DFT results

| Compound | System | Theory | Remark | Result |
|---|---|---|---|---|
| 3C-SiC:Se (F-43m, [Se] = 1.5×10²¹ cm⁻³, 3.12% of Si sites) | ordered neutral dopants, r2SCAN lattice parameters of the pristine host, site symmetry -43m, spin-orbit coupling neglected | HSE06 on r2SCAN geometries | not checked against measurements; another form is close in energy, and other methods may prefer it; the mass is rough, as the band is strongly mixed | band velocity relative to the undoped band's (corrected for the array's band folding, at the Fermi surface) 0.84 |
| MgZnO2:Mo (space group Pmc2₁) with Mo substituting 6.25% of Mg, [Mo_Mg] = 1.3×10²¹ cm⁻³ | ordered alloy, periodic array of neutral dopants, at the undoped r2SCAN lattice, site symmetry 1, no spin-orbit coupling | DFT (r2SCAN) | not checked against measurements; another form is close in energy, and other methods may prefer it | band velocity relative to the undoped band's (corrected for the array's band folding, at the Fermi surface) 0.90; spectral weight kept by the unfolded band (at the Fermi surface) 88 %; share of the band on Mo (at the Fermi surface) 9.9 %; share of the band on the replaced atom before doping (at the Fermi surface) 0.6 % |
| InP (F-43m) with As replacing 1.56% of the P atoms (3.1×10²⁰ cm⁻³) | neutral dopant repeated periodically, cell clamped at the dopant-free r2SCAN+rVV10 lattice, SO coupling ignored | LAK on r2SCAN geometries | not checked against measurements | band velocity relative to the undoped band's (corrected for the array's band folding, conduction band, at the level that one electron per dopant would reach) 1; spectral weight kept by the unfolded band (conduction band, at the level that one electron per dopant would reach) 100 %; share of the band on As (conduction band, at the level that one electron per dopant would reach) 0.5 %; share of the band on the replaced atom before doping (conduction band, at the level that one electron per dopant would reach) 0.6 % |
| In2O3 (Ia-3) with Bi on 1.56% of the In sites (4.8×10²⁰ cm⁻³) | periodic array of neutral dopants, site beside 6 O, at the undoped r2SCAN lattice, site symmetry -3, no spin-orbit coupling | LAK on r2SCAN geometries | not checked against measurements; another form is close in energy, and other methods may prefer it | band velocity relative to the undoped band's (corrected for the array's band folding, conduction band, at the level that one electron per dopant would reach) 0.94; spectral weight kept by the unfolded band (conduction band, at the level that one electron per dopant would reach) 89 %; share of the band on Bi (conduction band, at the level that one electron per dopant would reach) 1.3 %; share of the band on the replaced atom before doping (conduction band, at the level that one electron per dopant would reach) 1.0 % |
| 3C-SiC (F-43m) with Ti on 3.12% of the C sites (1.5×10²¹ cm⁻³) | periodic array of neutral dopants, at the undoped r2SCAN lattice, site symmetry 3m, no spin-orbit coupling | HSE06 on r2SCAN geometries | not checked against measurements | band velocity relative to the undoped band's (corrected for the array's band folding, conduction band, at the level that one electron per dopant would reach) 0.71; spectral weight kept by the unfolded band (conduction band, at the level that one electron per dopant would reach) 56 %; share of the band on Ti (conduction band, at the level that one electron per dopant would reach) 20 %; share of the band on the replaced atom before doping (conduction band, at the level that one electron per dopant would reach) 0.9 % |
| BAs (F-43m) with Mg on 6.25% of the B sites (2.3×10²¹ cm⁻³) | periodic array of neutral dopants, at the undoped r2SCAN lattice, no spin-orbit coupling | HSE06 on r2SCAN geometries | not checked against measurements; the mass is rough, as the band is strongly mixed | band velocity relative to the undoped band's (corrected for the array's band folding, at the Fermi surface) 0.90 |
| rutile GeO2 (P42/mnm) with Nb on 6.25% of the Ge sites (2.2×10²¹ cm⁻³) | periodic array of neutral dopants, at the undoped r2SCAN lattice, no spin-orbit coupling | HSE06 on r2SCAN geometries | not checked against measurements | band velocity relative to the undoped band's (corrected for the array's band folding, conduction band, at the level that one electron per dopant would reach) 0.93; spectral weight kept by the unfolded band (conduction band, at the level that one electron per dopant would reach) 80 %; share of the band on Nb (conduction band, at the level that one electron per dopant would reach) 6.6 %; share of the band on the replaced atom before doping (conduction band, at the level that one electron per dopant would reach) 3.4 % |
| InGaZnO4:Y (R3m, 11.1% substitution on the Zn site, [Y] = 1.4×10²¹ cm⁻³) | crystal with separate Ga and Zn layers, neutral dopants in a periodic supercell, undoped r2SCAN lattice parameters, without SOC | TASK on r2SCAN geometries | not checked against measurements | band velocity relative to the undoped band's (corrected for the array's band folding, at the Fermi surface) 1; spectral weight kept by the unfolded band (at the Fermi surface) 97 %; share of the band on Y (at the Fermi surface) 0.9 %; share of the band on the replaced atom before doping (at the Fermi surface) 0.8 % |
| Ge-substituted BP (F-43m, B-site dopant fraction 3.12%, dopant concentration 1.3×10²¹ cm⁻³) | periodically repeated neutral dopants, lattice constants fixed at the undoped r2SCAN values, no SOC | HSE06 on r2SCAN geometries | not checked against measurements | band velocity relative to the undoped band's (corrected for the array's band folding, at the Fermi surface) 1.02; spectral weight kept by the unfolded band (at the Fermi surface) 78 %; share of the band on Ge (at the Fermi surface) 6.7 %; share of the band on the replaced atom before doping (at the Fermi surface) 1.2 % |
| Si-substituted cubic BN (F-43m) ([Si] = 1.3×10²¹ cm⁻³, 1.56% of B sites) | periodically repeated neutral dopants, lattice constants fixed at the undoped r2SCAN values, no SOC | LAK on r2SCAN geometries | not checked against measurements | band velocity relative to the undoped band's (corrected for the array's band folding, at the Fermi surface) 0.99; spectral weight kept by the unfolded band (at the Fermi surface) 95 %; share of the band on Si (at the Fermi surface) 7.1 %; share of the band on the replaced atom before doping (at the Fermi surface) 1.0 % |
| Cl-substituted α-Ga2O3 (R-3c) ([Cl] = 1.3×10²¹ cm⁻³, 2.08% of O sites) | periodically repeated neutral dopants, lattice constants fixed at the undoped r2SCAN values, no SOC | TASK on r2SCAN geometries | not checked against measurements | band velocity relative to the undoped band's (corrected for the array's band folding, at the Fermi surface) 0.99; spectral weight kept by the unfolded band (at the Fermi surface) 98 %; share of the band on Cl (at the Fermi surface) 1.0 %; share of the band on the replaced atom before doping (at the Fermi surface) 1.0 % |
| GaSb (F-43m) with In replacing 3.12% of the Ga atoms (5.5×10²⁰ cm⁻³) | neutral dopant repeated periodically, cell clamped at the dopant-free r2SCAN+rVV10 lattice, SO coupling ignored | DFT (r2SCAN) | not checked against measurements | band velocity relative to the undoped band's (corrected for the array's band folding, conduction band, at the level that one electron per dopant would reach) 1; spectral weight kept by the unfolded band (conduction band, at the level that one electron per dopant would reach) 98 %; share of the band on In (conduction band, at the level that one electron per dopant would reach) 1.0 %; share of the band on the replaced atom before doping (conduction band, at the level that one electron per dopant would reach) 1.5 % |
| InGaZnO4:Sb (R3m) at a doping concentration of 4.9×10²⁰ cm⁻³ (4% of In replaced) | crystal with separate Ga and Zn layers, neutral dopants in a periodic supercell, undoped r2SCAN lattice parameters, without SOC | LAK on r2SCAN geometries | not checked against measurements | band velocity relative to the undoped band's (corrected for the array's band folding, conduction band, at the level that one electron per dopant would reach) 0.95; spectral weight kept by the unfolded band (conduction band, at the level that one electron per dopant would reach) 82 %; share of the band on Sb (conduction band, at the level that one electron per dopant would reach) 3.5 %; share of the band on the replaced atom before doping (conduction band, at the level that one electron per dopant would reach) 1.1 % |
| anatase TiO2 (I41/amd) with F on 3.12% of the O sites (1.8×10²¹ cm⁻³) | periodic array of neutral dopants, at the undoped r2SCAN lattice, no spin-orbit coupling | TASK on r2SCAN geometries | not checked against measurements | band velocity relative to the undoped band's (corrected for the array's band folding, at the Fermi surface) 0.96; spectral weight kept by the unfolded band (at the Fermi surface) 97 %; share of the band on F (at the Fermi surface) 0.1 %; share of the band on the replaced atom before doping (at the Fermi surface) 0.1 % |
| rutile GeO2 (P42/mnm) with Zr on 4.17% of the Ge sites (1.5×10²¹ cm⁻³) | periodic array of neutral dopants, at the undoped r2SCAN lattice, no spin-orbit coupling | TASK on r2SCAN geometries | not checked against measurements | band velocity relative to the undoped band's (corrected for the array's band folding, conduction band, at the level that one electron per dopant would reach) 0.88; spectral weight kept by the unfolded band (conduction band, at the level that one electron per dopant would reach) 87 %; share of the band on Zr (conduction band, at the level that one electron per dopant would reach) 4.1 %; share of the band on the replaced atom before doping (conduction band, at the level that one electron per dopant would reach) 2.4 % |
| Se-substituted AlP (F-43m, P-site dopant fraction 6.25%, dopant concentration 1.5×10²¹ cm⁻³) | periodically repeated neutral dopants, lattice constants fixed at the undoped r2SCAN values, no SOC | TASK on r2SCAN geometries | not checked against measurements | band velocity relative to the undoped band's (corrected for the array's band folding, at the Fermi surface) 1.05; spectral weight kept by the unfolded band (at the Fermi surface) 89 %; share of the band on Se (at the Fermi surface) 3.9 %; share of the band on the replaced atom before doping (at the Fermi surface) 2.9 % |